First-principles data

Q: What does B2GP-PLYP-D3(BJ)//ωB97X-D3(BJ) give for the gas-phase dissociation WO(NMe2) → W(NMe2) + O (remark: not checked against measurements)?
A: The D_0 is 7.46 eV.

Q: What does B2GP-PLYP-D3(BJ)//ωB97X-D3(BJ) give for the gas-phase dissociation Si(NMe2)2 → Si(NMe2) + NMe2 (remark: not checked against measurements)?
A: The D_0 is 3.52 eV.

Q: What does PBE0-D3(BJ)//ωB97X-D3(BJ) give for the gas-phase dissociation SiBr(OMe)2 → SiBr(OMe) + OCH3 (remark: not checked against measurements)?
A: The D_0 is 2.83 eV.

Q: What does CCSD(T)//ωB97X-D3(BJ) give for the vapor-phase elimination of atomic O from LaOF to give LaF (remark: not checked against measurements)?
A: The D_0 is 7.34 eV.

Task: estimate the B2GP-PLYP-D3(BJ)//ωB97X-D3(BJ) result for the gas-phase dissociation (SiF3)2O → SiF3OSiF2 + F (parent molecule: hexafluorodisiloxane) (remark: not checked against measurements).
Answer: D_0 6.96 eV

Q: What does ωB97M-V//ωB97X-D3(BJ) give for the gas-phase dissociation SeCl(NHMe) → Se(NHMe) + Cl (remark: not checked against measurements)?
A: The D_0 is 2.57 eV.

Task: estimate the PBE0-D3(BJ)//ωB97X-D3(BJ) result for the gas-phase dissociation C5Me5H → C9H13 (SMILES CC1=C(C)C(C)=C(C)[CH]1) + CH3 (parent molecule: pentamethylcyclopentadiene) (remark: not checked against measurements).
Answer: D_0 2.76 eV

Task: estimate the CCSD(T)//ωB97X-D3(BJ) result for the gas-phase dissociation GeHMe2Cl → GeMe2Cl + H (remark: not checked against measurements).
Answer: D_0 3.59 eV

Q: What does r2SCAN-D4//ωB97X-D3(BJ) give for the vapor-phase elimination of atomic O from WO2(OH) to give WO(OH) (remark: not checked against measurements)?
A: The D_0 is 7.42 eV.

Task: estimate the r2SCAN-D4//ωB97X-D3(BJ) result for the vapor-phase elimination of atomic H from CHFClBr to give CFClBr (remark: not checked against measurements).
Answer: D_0 3.86 eV

Q: What does r2SCAN-D4//ωB97X-D3(BJ) give for the gas-phase dissociation BMe2(NH3) → BMe2 + NH3 (remark: not checked against measurements)?
A: The D_0 is 0.85 eV.

Q: What does PBE0-D3(BJ)//ωB97X-D3(BJ) give for the vapor-phase elimination of atomic F from SO2F to give SO2 (remark: not checked against measurements)?
A: The D_0 is 1.99 eV.

Q: What does r2SCAN-D4//ωB97X-D3(BJ) give for the vapor-phase elimination of atomic H from B2(OH)4 to give HOB(OH)B(O)OH (parent molecule: tetrahydroxydiboron) (remark: not checked against measurements)?
A: The D_0 is 4.18 eV.

Q: What does CCSD(T)//ωB97X-D3(BJ) give for the removal of NH2 from gaseous SnF(NH2)3 to leave SnF(NH2)2 (remark: not checked against measurements)?
A: The D_0 is 3.19 eV.

Q: What does B2GP-PLYP-D3(BJ)//ωB97X-D3(BJ) give for the gas-phase dissociation BMe2(OH2) → BMe2 + H2O (remark: not checked against measurements)?
A: The D_0 is 0.14 eV.

Q: What does PBE0-D3(BJ)//ωB97X-D3(BJ) give for the gas-phase dissociation Ru(MeCp)(NH2) → Ru(MeCp) + NH2 (remark: not checked against measurements)?
A: The D_0 is 3.92 eV.

Task: estimate the PBE0-D3(BJ)//ωB97X-D3(BJ) result for the gas-phase dissociation Mo(tBu)Cl5 → MoCl5 + tBu (remark: not checked against measurements; the neutral has a lower form).
Answer: D_0 0.08 eV

Q: What does r2SCAN-D4//ωB97X-D3(BJ) give for the removal of OH from gaseous Sn(OH)2 to leave Sn(OH) (remark: not checked against measurements)?
A: The D_0 is 4.05 eV.

Task: estimate the PBE0-D3(BJ)//ωB97X-D3(BJ) result for the gas-phase dissociation MoOBr → MoO + Br (remark: not checked against measurements).
Answer: D_0 4.06 eV

Q: What does B2GP-PLYP-D3(BJ)//ωB97X-D3(BJ) give for the removal of NH2 from gaseous HfF2(NH2) to leave HfF2 (remark: not checked against measurements; the spin-orbit correction may lower a closed shell slightly too much)?
A: The D_0 is 4.42 eV.

Task: estimate the B2GP-PLYP-D3(BJ)//ωB97X-D3(BJ) result for the gas-phase dissociation MoBr(CO)4 → MoBr(CO)3 + CO (remark: not checked against measurements).
Answer: D_0 1.12 eV

Q: What does r2SCAN-D4//ωB97X-D3(BJ) give for the gas-phase dissociation Te(NH2)2 → Te(NH2) + NH2 (remark: not checked against measurements)?
A: The D_0 is 2.13 eV.

Task: estimate the CCSD(T)//ωB97X-D3(BJ) result for the gas-phase dissociation Ge(OH)3 → Ge(OH)2 + OH (remark: not checked against measurements).
Answer: D_0 2.08 eV

Q: What does ωB97M-V//ωB97X-D3(BJ) give for the vapor-phase elimination of atomic I from AlI2 to give AlI (remark: not checked against measurements)?
A: The D_0 is 1.44 eV.

Q: What does ωB97M-V//ωB97X-D3(BJ) give for the gas-phase dissociation SiMe2(iPr) → SiMe2 + iPr (remark: not checked against measurements)?
A: The D_0 is 2.22 eV.

Q: What does r2SCAN-D4//ωB97X-D3(BJ) give for the reaction Zn(NCO)(g) → Zn(g) + NCO(g) (remark: not checked against measurements)?
A: The D_0 is 2.04 eV.

Task: estimate the r2SCAN-D4//ωB97X-D3(BJ) result for the vapor-phase elimination of atomic F from TaH2F to give TaH2 (remark: not checked against measurements; a ground state's spin is unsure).
Answer: D_0 6.89 eV

Q: What does PBE0-D3(BJ)//ωB97X-D3(BJ) give for the removal of PF3 from gaseous IrH(PF3)4 to leave IrH(PF3)3 (remark: not checked against measurements)?
A: The D_0 is 1.95 eV.

Q: What does r2SCAN-D4//ωB97X-D3(BJ) give for the vapor-phase elimination of atomic F from ZrHF3 to give ZrHF2 (remark: not checked against measurements)?
A: The D_0 is 6.84 eV.

Task: estimate the r2SCAN-D4//ωB97X-D3(BJ) result for the gas-phase dissociation CF3C≡CH → CF2CCH + F (parent molecule: 3,3,3-trifluoropropyne) (remark: not checked against measurements).
Answer: D_0 4.70 eV

Q: What does r2SCAN-D4//ωB97X-D3(BJ) give for the gas-phase dissociation SiH(NMe2)2 → Si(NMe2)2 + H (remark: not checked against measurements)?
A: The D_0 is 2.05 eV.

Q: What does PBE0-D3(BJ)//ωB97X-D3(BJ) give for the reaction Ag(NH3)(g) → Ag(g) + NH3(g) (remark: not checked against measurements)?
A: The D_0 is 0.24 eV.